| crystal | symmetry | system | theory | remark | result |
|---|---|---|---|---|---|
| Sr2IrCd | Cm | +0.75% biaxial strain in the (001) plane | PBEsol | without LO-TO splitting | top zone-centre optical mode 176 1/cm |
| Gd2CN2O2 | P-3m1 | - | PBEsol+SOC | - | magnetic moment 1.99 μB/atom |
| YZn3Ni2 | Cmmm | - | r2SCAN | - | E_f -0.37 eV atom⁻¹ |
| CsRbThGeS4 | P2/m | - | MACE-MPA-0 (machine-learned potential) | without LO-TO splitting | top zone-centre optical mode 287 1/cm |